Calculated properties

At the DFT-r2SCAN level, Zr-site Ge adjacent to the O self-interstitial in monoclinic ZrO2 in P2_1/c (energetically preferred configuration in each charge state) (remark: not checked against measurements) shows a relaxation volume in charge state -2 with the Fermi level at the valence band maximum of 1.5 Å^3, a trace of the relaxation volume tensor for q = -2, E_F at the CBM of 1.3 Å^3, a ∂E^f/∂ε_biax, (001) plane, tensile ε > 0, q = -2, E_F = VBM of 134 meV/% and a dE_f/dε (uniaxial stress ∥ [100], tensile ε > 0, q = -2, E_F = E_VBM) of 20 meV/%. At the r2SCAN ΔSCF on r2SCAN+rVV10 geometries level, a Cl atom (in a molecule with no bond to the surface; bonded to Si; accepting an H bond from O) of intact adsorbed SiMe3Cl on am-Al2O3 with a surface OH concentration of 7.2 per nm² (areal coverage of 0.90 per square nanometer) (remark: its lab check passed, but had no case like this; one small patch, and a learned potential made the glass; the surface is metastable, as it has a lower form; at best metastable, as a reacted form is lower) shows a Cl 2p3/2 core-electron binding energy (CEBE) from the adsorbate-free substrate's vacuum level on a scale anchored to one measured line of 204.74 eV. According to DFT-r2SCAN, the perfect 60° dislocation in ZnSe in F-43m (Burgers vector 1/2⟨110⟩, line along ⟨110⟩, glide plane (111), lowest core structure found, dipole array with cores 19 Å apart) (remark: not checked against measurements) has a (ΔV/V_bulk)_min of the atomic Voronoi cells at the Zn core of -9.9 % and a maximum Voronoi volumetric strain of an atom at the Zn core, relative to bulk of 17.3 %. At the B2GP-PLYP-D3(BJ)//ωB97X-D3(BJ) level, the gas-phase electron-impact dissociative ionization e + ZnClBr → ZnBr⁺ + Cl + 2e (remark: not checked against measurements) shows a 0 K thermochemical threshold energy of 12.95 eV. At the ωB97M-V//ωB97X-D3(BJ) level, gaseous CrO2 (name: chromium dioxide) shows a Cr 4s character of the excess-electron orbital in the relaxed anion of 42 %, a Cr 3d character of the excess-electron orbital in the relaxed anion of 32 %, an O 2p character of the excess-electron orbital in the relaxed anion of 16 %, an excess-electron MO fraction outside the free atoms' occupied AO shells (optimized anion) of 10 % and a root-mean-square radius of the excess electron's orbital at the optimized anion geometry of 1.6 Å. At the PBEsol on r2SCAN+rVV10 geometries level, an antipolar o-HfO2 (201) film (Pbca, freestanding, 8 cation layers thick) (indexing cell: 10.0 × 5.2 × 5.0 Å, adsorbates: none) (remark: not checked against measurements) shows an E_surf (mean of both faces) of 1.61 J/m^2, an excess energy over the monoclinic bulk crystal (space group P21/c) of 507.0 meV per cation, an E_rel of the parent crystal (reference: bulk monoclinic P21/c) of 42.3 meV per cation and an absolute difference in E_vac between the top and bottom surfaces of 0.00 eV. According to DFT-r2SCAN, Al-site Mn in zinc-blende AlAs in F-43m has a number of unpaired electrons in the 0 charge state of 4, a number of unpaired electrons in the -1 charge state of 5, a Mn site-projected magnetic moment inside the PAW augmentation sphere, defect charge 0 of 4.03 μB and a Mn site-projected magnetic moment inside the PAW augmentation sphere, defect charge -1 of 4.25 μB. According to DFT-HSE06, diffusion of the Ga_{In}-Vac_{In} complex in bixbyite In2O3 (path: the lowest for long-range travel, charge -3) (remark: a rival form or path lies close; not checked against measurements) has a lowest principal component of the activation elastic dipole tensor, transition state minus the orientation average of the ground state (positive if the crystal expands) of -8.8 eV, a second-largest eigenvalue of the migration dipole tensor P_sad − ⟨P_gs⟩, ground state averaged over its orientations, positive sign for dilation of 1.5 eV and a largest principal value of the saddle-point elastic dipole tensor relative to the orientationally averaged ground-state dipole tensor (positive for lattice expansion) of 7.7 eV. According to DFT-r2SCAN, interstitial H near the interface of nitrided SiO2 on 4H-SiC(11-20) (5.5 Å into the amorphous SiO2 from interface 1, bonded to 1 O at charge +1, bonded to 1 Si at charge -1, Fermi level at the VBM of 4H-SiC, against H2 molecules) (remark: one site in one model; not checked against measurements) has a formation energy for a defect charge of 0 of 2.25 eV. According to RPBE//r2SCAN+rVV10, the reaction 1/2 H2(g) → H(surface) on H-adsorbed Ir(111) (θ = 11.8 H/nm², initially adsorbate-free surface) (surface unit cell of 0.76 nm²) (remark: r2SCAN+rVV10 missed its lab check) has a mean energy change of the reaction on going from zero to this coverage of -0.26 eV and a mean ΔE_rxn from 7.9 nm⁻² up to this coverage of -0.15 eV. At the DFT-r2SCAN level, an O atom (bonded to 2 In and 1 Ga; 3.14 Å from the defect) at an O vacancy holding one H (charge +1; as H on metal; the missing O was bonded to 1 In, 1 Ga and 1 Zn; nearest metals Zn at 1.8 Å, Ga at 2.2 Å, In at 2.2 Å, Ga at 3.2 Å and Zn at 3.7 Å) in amorphous InGaZnO4 of low density (4.75 g/cm³) (remark: such values missed their lab check; a learned potential made the glass; the sign means little, as η is near 1) shows a ¹⁷O quadrupolar coupling constant C_Q of 4.95 MHz and a quadrupolar asymmetry of 0.98. According to r2SCAN+rVV10, imidazole adsorbed on amorphous SiO2 with 4.1 Si-CH3 per nm² (molecular adsorbate, areal density 0.69 nm⁻²) (remark: one small patch, and a learned potential made the glass) has a min. d(H···O), H-bond with the adsorbed molecule's N-H as the donor of 2.10 Å. At the B2GP-PLYP-D3(BJ)//ωB97X-D3(BJ) level, the gas-phase dissociative ionization e⁻ + RhCp(CO)(PH3) → RhCp(CO) + PH3⁺ + 2 e⁻ (remark: not checked against measurements; a ground state's spin is unsure) shows a 0 K thermochemical threshold energy of 11.96 eV. At the r2SCAN+rVV10 level, one Sb atom on free-standing monolayer 1T-PtSe2 with one Se vacancy in the upper face (remark: this method missed its lab check; may not be converged) shows an E_bind at the most favourable binding site, free-atom reference, positive when bound of 3.89 eV, a ΔE_TS for atom permeation, referenced to the gas-phase atom of -0.49 eV, an adsorption energy at the most stable site relative to bulk Sb, negative if more stable than the bulk of -1.10 eV, a transition-state energy for passing through the sheet, relative to bulk Sb of 2.30 eV, a ΔE at the most stable site, relative to an adatom on the defect-free sheet of -2.84 eV and a transition-state energy for passing through the sheet, relative to an adatom on the pristine sheet of 0.56 eV. At the harmonic transition-state theory on RPBE//rev-vdW-DF2 level, the reaction SiBr3CH3* → SiBr3* + CH3* on Si-terminated tetragonal MoSi2(112) (remark: the reactant is unbound in this method, so this means little) shows a log₁₀ of the forward rate constant k_f (s⁻¹) at 200 °C of -4.2, a log₁₀ of the forward rate constant k_f (s⁻¹) at 300 °C of -1.1 and a log₁₀ of the forward rate constant k_f (s⁻¹) at 400 °C of 1.1. At the DFT-r2SCAN level, an extra La atom in organosilicate glass (SiCOH) with one methyl group to each Si (charge +1, mean over cells) (remark: the glass is a bond-switching model) shows a Bader atomic charge of La at the migration starting point of 2.11 e, a total magnetic moment in the initial state of migration of 0 μB, a distance between La and the closest neighboring atom in the initial configuration for migration of 2.16 Å and a strain energy of the amorphous host at the initial state of the hop of 7.58 eV. According to scalar-relativistic MP2, a neutral He atom interacting with a neutral Co atom in vacuum (lowest-energy state found, with respect to the isolated atoms) (remark: not checked against measurements) has a pair potential V(r) at r = 0.25 Å of 758.8 eV, a pair potential V(r) at r = 0.3 Å of 491.0 eV, a pair potential V(r) at r = 0.35 Å of 328.9 eV, a pair potential V(r) at r = 0.4 Å of 227.5 eV, a pair potential V(r) at r = 0.45 Å of 162.1 eV and a pair potential V(r) at r = 0.5 Å of 118.5 eV. According to r2SCAN+rVV10, tricarbonyl(cycloheptatriene)molybdenum adsorbed on a full inhibitor layer of 3-hexyne (bound by hexyne → C6H9* + ½ H2; 3.4 per nm²) on clean (110) surface of tungsten (1.48 nm² surface unit cell) has a nearest molecule-to-inhibitor H-H distance of 2.21 Å, a height of the precursor's Mo relative to the undisturbed layer's topmost non-H atom of 3.2 Å and a net charge of the adsorbed molecule by Bader charge analysis of -0.01 e. According to ωB97X-D3(BJ), gaseous B(OMe)2 (name: dimethoxoboron) has a B(center)–O(ligand) distance of 1.347 Å and a θ(O–B–O) of 121 °. According to transition-state theory on optB88-vdW//r2SCAN+rVV10 (no better than guessing on published processes), the initial uptake of bis(ethylcyclopentadienyl)ruthenium after the inhibitor butylphosphonic acid (100 Pa; a layer with a one-molecule gap in each cell wherever it stays, which leaves SiOCH with none) on bare Cu(111) versus methylated amorphous SiO2 (a model of SiOCH), with 2.8 Si-CH3 and 1.4 OH per nm² (precursor at 10 Pa) (remark: r2SCAN+rVV10 missed its lab check on sticking probabilities; first steps on ideal surfaces, not a film's selectivity; one patch of a glass that a learned potential made; the slab may have a lower form; this approach missed its lab check on selectivity; uptake on Cu(111) is rough; uptake on SiOCH may be too high) has a log10 of the relative uptake rate on Cu(111) versus SiOCH at 250 °C of -9.5 and a log10 of the relative uptake rate on Cu(111) versus SiOCH at 350 °C of -8.6. According to r2SCAN+rVV10//rev-vdW-DF2, the reaction RuCl2(CO)3(g) + O3(g) → Ru(s) + 3 CO2(g) + Cl2(g) (remark: this method missed its lab check, putting depositions too far uphill) has an electronic energy change of the reaction, ΔE of -7.14 eV, a free energy of reaction, ΔG_r, at 200 °C and a partial pressure of 1 bar for each gas of -8.06 eV, a free energy of reaction, ΔG_r, at 300 °C and a partial pressure of 1 bar for each gas of -8.26 eV and a free energy of reaction, ΔG_r, at 400 °C and a partial pressure of 1 bar for each gas of -8.46 eV. At the DFT-PBEsol level, the band of the rock of NH2 bonded to Al (2 modes per cell) at the reacting site before the step N-H* + SiMe3(NMe2) → N-SiMe3* + HNMe2 on NH2/H-terminated AlN(10-10) (one NH2 on each surface Al, one H on each surface N) (0.9 nm² supercell) (remark: not checked against measurements; less sure, as it couples to atoms that were held; rough, from few k-points) shows an IR band intensity per simulation cell (sum over both field directions parallel to the surface) of 290 km/mol. At the optB88-vdW//rev-vdW-DF2 level, Al(N(CH3)2)3 adsorbed on Al/Rh-terminated RhAl(110) (remark: the same calculation in rev-vdW-DF2 missed its lab check) shows an adsorption energy ΔE_ads (exothermic negative) of -2.85 eV and a reaction energy to form it from solid aluminum and gaseous CH4, NH3 and H2 of 1.78 eV. According to scalar-relativistic LDA, a neutral Br atom interacting with a neutral Ag atom in vacuum (lowest electronic state found, head-on collision, vs. center-of-mass energy) (remark: not checked against measurements) has a turning-point distance for a collision energy of 1 eV of 1.786 Å, a turning-point distance for a collision energy of 3 eV of 1.717 Å, a turning-point distance for a collision energy of 10 eV of 1.570 Å, a turning-point distance for a collision energy of 30 eV of 1.371 Å, a turning-point distance for a collision energy of 100 eV of 1.121 Å and a turning-point distance for a collision energy of 300 eV of 0.897 Å.